Simulation summary

Formula  Symmetry  Case  Theory  Remark  Result
lone Ca atom on a substrate-free pristine 1T-HfSe2 single layer  -  -  RPBE on r2SCAN+rVV10 geometries  the same calculation in r2SCAN+rVV10 missed its lab check; may not be converged  binding energy at the most stable site, relative to the free atom (positive = bound) 2.76 eV; transition-state energy relative to the isolated atom, for passage through the sheet 1.18 eV
Cu  Fm-3m  Si-S pair (Si on Cu's site and S on Cu's site), 108-site supercell  PBEsol on rescaled r2SCAN geometries  the same calculation in r2SCAN missed its lab check on indium's pairs in Cu and Ag  E_bind for the most energetically favourable geometry found (positive if bound) 0.014 eV
loss of one H atom from adsorbed CH2CHCC to the Mo(111) surface, leaving CHCHCC* and H*  -  -  rev-vdW-DF2  this method missed its lab check  forward activation barrier from the adsorbed reactant 0.62 eV
TiN(100) (bare) vs. a-Si3N4 (NH2: 4.3 nm⁻², NH: 4.3 nm⁻²)  -  initial uptake of RuO4 after the inhibitor N,N-dimethylaniline (100 Pa; a full layer wherever it stays), precursor at 10 Pa  transition-state theory on r2SCAN+rVV10 (no better than guessing on published processes)  this method missed its lab check on sticking probabilities; first steps on ideal surfaces, not a film's selectivity; one patch of a glass that a learned potential made; the limits are for a further step that takes 1 s or no time; the slab has a lower form; this approach missed its lab check on selectivity  lower bound of log10 of the TiN(100)-to-Si3N4 uptake-rate ratio at 150 °C 7.5; lower bound of log10 of the TiN(100)-to-Si3N4 uptake-rate ratio at 250 °C 6.9; lower bound of log10 of the TiN(100)-to-Si3N4 uptake-rate ratio at 350 °C 6.4; upper bound on log10(r_TiN(100)/r_Si3N4) at 150 °C 10.4; upper bound on log10(r_TiN(100)/r_Si3N4) at 250 °C 9.2; upper bound on log10(r_TiN(100)/r_Si3N4) at 350 °C 8.4
wurtzite AlN with La on 8.33% of the cation sites  -  stress-free, one quasi-random Al44La4N48 cell, single domain  LDA  not checked against measurements  elastic tensor component C11 328 GPa; elastic tensor component C12 140 GPa; elastic tensor component C13 114 GPa; elastic tensor component C33 325 GPa; elastic tensor component C44 92 GPa
hcp Co  P6_3/mmc  Zn substitutional (ZnCo)  PBEsol  the same calculation in RPBE missed its lab check  relaxation volume 1.9 Å³; dE_f/dε for biaxial strain in the (001) plane, tension positive -39 meV/%; formation energy change per unit tensile strain under [100] uniaxial stress -11 meV/%
amorphous Ga-Zn oxide (Ga:Zn = 1:1)  -  O atom (bonded to 4 Zn at 1.90 to 2.01 Å), defect-free, quenched sample 1  LAK on r2SCAN geometries  such values missed their lab check; a learned potential made the glass  electric quadrupole coupling constant C_Q of the O-17 nucleus -1.40 MHz
the gas-phase dissociation AsH2(NMe2)⁺ → AsH(NMe2) + H⁺  -  -  ωB97M-V//ωB97X-D3(BJ)  not checked against measurements  dissociation energy at 0 K 8.54 eV
amorphous In-Ga-Zn-O (In:Ga:Zn = 1:4:1)  -  Ga atom (neighbours O at 1.87, 1.88, 1.90, 2.01 and 2.21 Å; nearest metal Ga at 3.08 Å; 4.47 Å from the defect) at an O vacancy (charge +1; the missing O was bonded to 1 In and 2 Ga; nearest metals Ga at 1.8 Å, Ga at 2.0 Å, In at 3.1 Å, Ga at 3.2 Å and Zn at 3.3 Å)  r2SCAN  a learned potential made the glass; this form is never the stable one in HSE06  spin-up minus spin-down s-electron count in the atomic PAW sphere 0.004 electrons; p spin population ρ_p inside the atom's PAW sphere 0.002 electrons; d spin density integrated over the atom's PAW sphere 0.001 electrons
amorphous In-Ga-Zn oxide (In:Ga:Zn = 4:1:1)  -  O atom (of those within 4 Å) whose 1s level changes most at an O vacancy (charge 0)  r2SCAN with a full core hole  such values missed their lab check; a learned potential made the glass; some sites may ionize in a larger cell; some sites aren't minima in HSE06; some sites include a lasting rearrangement of the glass  12-site average of the O K-edge NEXAFS centroid shift with respect to the same atom in the defect-free cell -0.09 eV; O K-edge absorption centroid shift relative to the same atom without the defect, minimum over 12 sites -0.36 eV; highest value over 12 sites of the oxygen K-edge X-ray absorption centroid shift, referenced to the same atom without the defect 0.18 eV; O K-edge NEXAFS centroid shift scatter (1σ, N = 12 sites) 0.19 eV
the gas-phase dissociative electron attachment e⁻ + SO(OH) → SO⁻ + OH  -  -  r2SCAN-D4//ωB97X-D3(BJ)  not checked against measurements  thermochemical threshold at 0 K 1.83 eV
amorphous Ga-Zn-O with Ga:Zn = 2:1  -  H atom (neighbours Ga at 1.71 Å (which has 3 O), Ga at 1.72 Å (4 O); nearest O at 2.50 and 2.54 Å) at an O vacancy holding one H (charge 0; as H on metal; the missing O was bonded to 3 Ga; nearest metals Ga at 1.7 Å, Ga at 1.9 Å, Ga at 2.2 Å, Zn at 3.1 Å and Ga at 3.1 Å)  LAK on r2SCAN geometries  not checked against measurements; a learned potential made the glass; this form is never the stable one in HSE06  isotropic ¹H HFCC 135 MHz; principal hyperfine parameter A_ii of ¹H (smallest in magnitude) 125 MHz; A_mid(¹H) (hyperfine principal value of intermediate magnitude) 126 MHz; ¹H HFCC (largest-magnitude principal component) 155 MHz
slab model of the orthorhombic Pbcn HfO2 (100) surface (free-standing, 6 cation layers)  -  indexed on a 4.9 × 5.7 × 5.2 Å cell, in-plane lattice relaxed, with areas as cut, bare  one-shot HSE06 on r2SCAN+rVV10 orbitals and geometries  not checked against measurements; the k-mesh can miss a band edge  IP (average of both sides) 8.62 eV; electron affinity averaged over both surfaces 2.74 eV; calculated band gap E_g (counting any surface states) 5.88 eV
splitting of MoI(g) into atomic molybdenum and atomic iodine  -  -  B2GP-PLYP-D3(BJ)//ωB97X-D3(BJ)  not checked against measurements; includes a large, rough spin-orbit shift  dissociation energy at 0 K 2.74 eV
Co20Al80 with an amorphous structure  -  melt-quenched  PBEsol  a learned potential made the glass  typical Co–Co NN distance 3.05 Å; typical Co-to-nearest-Al distance 2.34 Å; typical Al–Al NN distance 2.64 Å
β-Ga2O3 (C2/m) with Br on 5.56% of the O sites (3.2×10²¹ cm⁻³)  -  periodic array of neutral dopants, site beside 3 Ga (1 of them tetrahedral), at the undoped r2SCAN lattice, no spin-orbit coupling  TASK on r2SCAN geometries  not checked against measurements; forms that distort the whole host were lower  ε_F − ε_c for rigid undoped-host bands at matched electron concentration 1.813 eV; DOS at the Fermi level in the rigid-band approximation (undoped host, same electron density) 3.6e+21 per eV per cm³
gas-phase dissociative electron attachment e⁻ + ZrCl2(OMe) → ZrCl(OMe) + Cl⁻  -  -  B2GP-PLYP-D3(BJ)//ωB97X-D3(BJ)  not checked against measurements; a ground state's spin is unsure  thermochemical threshold at 0 K 1.90 eV
reaction TaCp2* → Ta(Cp)* + (Cp)* on Si-terminated TaSi2(10-12)  -  -  RPBE//rev-vdW-DF2  the surface itself rearranges; the barrier may be far too high, as the path may not begin at the reactant's lowest pose  forward activation barrier from the adsorbed reactant 0.49 eV
TaP  I4_1md  freestanding 0.43-nm-thick (112)-oriented thin film, 4 atomic layers, unlike faces with the top one Ta-terminated  PBEsol on rescaled r2SCAN geometries  this method missed its lab check on elements' work functions  work function Φ averaged over both faces 4.57 eV
reaction Mo((CH3)3CNH2)((CH3)3CN)(NH2)* → Mo((CH3)3CN)(NH2)* + (CH3)3CNH2* on Mo/N-terminated β-Mo2N(001)  -  -  harmonic transition-state theory on RPBE//rev-vdW-DF2  the program warned about an electronic state; the saddle is mainly another motion than the bond's breaking  base-10 logarithm of the per-site reverse rate constant in s⁻¹ at 300 °C and unit coverages 6.4
HfO2 (polar orthorhombic, No. 29) doped with Y and Ta on 12.5% and 12.5% of the cation sites respectively  -  stress-free, one quasi-random Hf24Y4Ta4O64 cell, single domain, axis 1 the long one and 3 along the polarization as counted from fluorite  r2SCAN+rVV10  not checked against measurements  elastic tensor component C44 93 GPa; elastic tensor component C55 90 GPa; elastic tensor component C66 132 GPa
a Si dangling bond (backed by three O) near the interface of SiO2 on Si0.75Ge0.25(001) strained to Si  -  3.6 Å into the amorphous SiO2 from interface 2, total charge 0, reaction: Si-H + H2O → Si-OH + H2  r2SCAN  one path at one site in one model; the products have a lower arrangement; not checked against measurements  energy of the final configuration relative to an isolated uncharged passivated centre and one H2O molecule in vacuum -0.78 eV
beta-Ga2O3  C2/m  Pt substituting for Ga (PtGa), octahedral Ga site, charge +1, no free-carrier scattering, 1e20 defects/cm³  HSE06 (partly with r2SCAN force constants) + T-matrix and Boltzmann transport  the same calculation in r2SCAN missed its lab check on dopants that give free carriers; the defect's scattering is probably a little low; the longest shear waves are probably too slow  mean defect-induced phonon scattering rate at 1 THz 0.36 ns⁻¹
Ti(CH3)Cl3 on a C54 TiSi2(131) surface terminated by both Si and Ti atoms (indexed with a < b < c)  -  -  optB88-vdW//rev-vdW-DF2  the same calculation in rev-vdW-DF2 missed its lab check on binding energies; some starts fell apart, so it may be short-lived  ΔG_ads (harmonic approximation, 200 °C, 10 Pa) -1.66 eV; ΔG_ads (harmonic approximation, 300 °C, 10 Pa) -1.37 eV; ΔG_ads (harmonic approximation, 400 °C, 10 Pa) -1.08 eV
α-cristobalite SiO2(101) with 4.9 Q³ silanols/nm²  -  W atom (in F4HW; bonded to H and 4 F, and to 2 O of the surface) of the adsorbed product of the step O-WF5* + Si2H6 → O-WHF4* + SiH2(SiH3)F (earlier: WF6 binds at O-H and loses F as HF), coverage 0.61 per nm²  r2SCAN ΔSCF on r2SCAN+rVV10 geometries  its lab check passed, but had no case like this; its calibration, in a metal, may not carry over; the product may have lower forms; less sure, as electrons probably drifted into a level that the hole pulls down; functionals disagree widely; less sure for a transition metal in a compound  W 4f7/2 core-level binding energy (CLBE, from the surface's pre-adsorption vacuum level, aligned to one measured peak) 42.69 eV
CH2CH2CH2CHCH ring adsorbed on Ru(10-15)  -  -  rev-vdW-DF2  this method missed its lab check  adsorption energy E_ads (negative = bound) -1.97 eV; formation energy referenced to gas-phase CH4 and H2 2.84 eV
RuSi  Pm-3m  vacancies created by randomly removing Si atoms, 2.8 per 100 lattice sites, or 6% of the Si sites  r2SCAN on PBEsol geometries  -  approximate Si share of the projected DOS at the Fermi level 16 %; approximate Ru share of the projected DOS at the Fermi level 84 %
an adlayer of tmeda on Ni(111)  -  1.32 nm² cell, tmeda: tetramethylethylenediamine  RPBE//rev-vdW-DF2  not checked against measurements  mean adsorption energy (per adsorbate, negative for favorable adsorption) at a surface density of 0.8 nm⁻² 0.36 eV; mean adsorption energy (per adsorbate, negative for favorable adsorption) at a surface density of 1.5 nm⁻² 0.52 eV; mean adsorption energy (per adsorbate, negative for favorable adsorption) at a surface density of 2.3 nm⁻² 0.66 eV; mean adsorption energy (per adsorbate, negative for favorable adsorption) at a surface density of 3.0 nm⁻² 0.65 eV
F at the Σ9 (221)[1-10] symmetric tilt grain boundary in fcc Ir  -  substituting for Ir 0.6 Å from the boundary plane, one solute atom per 0.89 nm²  r2SCAN  this method missed its lab check  solute segregation energy, referenced to a substitutional site in bulk Ir (negative values favour segregation) -1.25 eV
isolated slab of 6 cation layers cleaved from bulk rutile TiO2 (P42/mnm) along the (100) plane  -  2×2 cell, with 3 × (O replaced by NH) on each face per 54 Å² cell  r2SCAN+rVV10  not checked against measurements; sensitive to the arrangement of H; the k-mesh can miss a band edge  electron affinity (EA) from the bulk conduction band minimum, higher-vacuum-level face 4.03 eV; electron affinity (EA) based on the bulk conduction band edge, on the side where the vacuum level is lower 4.00 eV
single gas-phase pair of neutral Ca and Ni atoms  -  lowest electronic state found, the interaction energy over the bare nuclei's repulsion  scalar-relativistic r2SCAN  not checked against measurements  Coulomb screening function at an internuclear distance of 1.1 Å 0.00499; Coulomb screening function at an internuclear distance of 1.2 Å 0.00314; Coulomb screening function at an internuclear distance of 1.3 Å 0.00186; Coulomb screening function at an internuclear distance of 1.4 Å 0.00100; Coulomb screening function at an internuclear distance of 1.5 Å 0.000442; Coulomb screening function at an internuclear distance of 1.6 Å 8.33e-05
the gas-phase dissociative electron attachment e⁻ + SiBrI2 → SiBrI + I⁻  -  -  B2GP-PLYP-D3(BJ)//ωB97X-D3(BJ)  not checked against measurements  thermochemical threshold at 0 K -1.34 eV